DFT results

Compound & System & Theory & Remark & Result \\
\hline
dried amorphous SiO2, with strained, exposed Si and 1.4 free OH per nm² & reaction GeH4 → GeH3* + H* (with the H going to the surface's O, opening one of the surface's Si-O bonds), 1.45 nm² cell, gas at 10 Pa & transition-state theory on optB88-vdW//r2SCAN+rVV10 & r2SCAN+rVV10 missed its lab check on sticking probabilities; one patch of a glass that a learned potential made; the slab has a lower form & Arrhenius activation energy for reaction from the adsorbed state (250 °C) 1.27 eV; log10 of the rate constant from the adsorbed state in s⁻¹ at 250 °C -0.2; log10(k$_{rev}$/s⁻¹) at 250 °C -5.4; log10 γ (γ = reaction probability per collision) at 250 °C -11.3 \\
non-crystalline Si$_3$N$_4$ with areal densities of 4.3 F and 4.3 NH per square nanometre & reaction N-H* + MoF6 → N-MoF5* + HF, lateral cell area 1.16 nm², under 10 Pa of gas & transition-state theory on HSE06-D3(BJ)//r2SCAN+rVV10 & r2SCAN+rVV10 missed its lab check on sticking probabilities; its edge-sharing tetrahedra may be unusually reactive; one patch of a glass that a learned potential made; the slab has a lower form; with estimated vibrations & Arrhenius activation energy for reaction from the adsorbed state (250 °C) 0.76 eV; log10 of the rate constant from the adsorbed state in s⁻¹ at 250 °C 6.2; log10(k$_{rev}$/s⁻¹) at 250 °C 2.4; log10 γ (γ = reaction probability per collision) at 250 °C -8.7 \\
a-Al$_2$O$_3$ with a surface OH coverage of 7.2 per nm² & reaction [C6H6N]* + Mo(MeCp)(CO)2(NO) → [C6H6N]Mo(MeCp)(CO)(NO)* + CO (Mo(MeCp)(CO)2(NO) = dicarbonyl(methylcyclopentadienyl)(nitrosyl)molybdenum) at a full inhibitor layer of aniline (bound by aniline + OH* → C6H6N* + H2O; 4.5 per nm²), less one molecule per cell,, lateral cell area 1.11 nm², under 10 Pa of gas & transition-state theory on rev-vdW-DF2//r2SCAN+rVV10 & not checked against measurements; an unconfirmed saddle; one patch of a glass that a learned potential made; the slab has a lower form; with estimated vibrations & Arrhenius activation energy for reaction from the adsorbed state (250 °C) 2.30 eV; log10 of the rate constant from the adsorbed state in s⁻¹ at 250 °C -10.9; log10(k$_{rev}$/s⁻¹) at 250 °C 1.7; log10 γ (γ = reaction probability per collision) at 250 °C -24.7 \\
clean Ru(0001) & reaction Ru(tmm)(CO)3 → Ru(tmm)(CO)2* + CO* (Ru(tmm)(CO)3 = tricarbonyl(trimethylenemethane)ruthenium) at a full inhibitor layer of 1-hexyne (bound by BuCCH → C6H9* + ½ H2; 6.3 per nm²), lateral cell area 1.57 nm², under 10 Pa of gas & transition-state theory on rev-vdW-DF2//r2SCAN+rVV10 & not checked against measurements; from a constrained structure, not a true saddle; with estimated vibrations & Arrhenius activation energy for reaction from the adsorbed state (250 °C) 8.12 eV; log10 of the rate constant from the adsorbed state in s⁻¹ at 250 °C -65.8; log10 γ (γ = reaction probability per collision) at 250 °C -81.4 \\
clean W(110) & reaction Mo(PhEt)2 → C16H19Mo* + H* (by C-H scission; Mo(PhEt)2 = bis(ethylbenzene)molybdenum) at a full inhibitor layer of acetylacetone (enol) (bound by Hacac → C5H7O2* + ½ H2; 2.7 per nm²), less one molecule per cell,, lateral cell area 1.48 nm², under 10 Pa of gas & transition-state theory on optB88-vdW//r2SCAN+rVV10 & not checked against measurements; with estimated vibrations & Arrhenius activation energy for reaction from the adsorbed state (250 °C) 0.05 eV; log10 of the rate constant from the adsorbed state in s⁻¹ at 250 °C 12.6; log10(k$_{rev}$/s⁻¹) at 250 °C 3.1; log10 γ (γ = reaction probability per collision) at 250 °C 0.0 \\
a-HfO$_2$ with a surface OH coverage of 6.7 per nm² & reaction O-H* + MoCl5 → O-MoCl4* + HCl at a full inhibitor layer of acetic acid (bound by AcOH + OH* → C2H3O2* + H2O; 6.7 per nm²), less one molecule per cell,, lateral cell area 1.19 nm², under 10 Pa of gas & transition-state theory on r2SCAN+rVV10 & not checked against measurements; a surface atom is drawn up, over an unknown barrier; from a constrained structure, not a true saddle; one patch of a glass that a learned potential made; with estimated vibrations & Arrhenius activation energy for reaction from the adsorbed state (400 °C) 2.93 eV; log₁₀ of the Arrhenius prefactor for the surface reaction starting from the adsorbed state, in s⁻¹, at 400 °C 13.2; log10 of the rate constant from the adsorbed state in s⁻¹ at 400 °C -8.8; log10 γ (γ = reaction probability per collision) at 400 °C -17.2 \\